{"compound": "interstitial hydrogen impurity just beneath the (111) face of palladium", "system": "least strongly bound atom of the H adlayer (10.1 nm⁻², 6 per cell), lowest-energy site at a depth of up to 2.15 Å, other adatoms remaining on the surface", "method": "BEEF-vdW on rescaled rev-vdW-DF2 geometries", "remark": "the same calculation in rev-vdW-DF2 missed its lab check on pure metals", "energy referenced to hydrogen adsorbed on the surface [eV]": 0.31}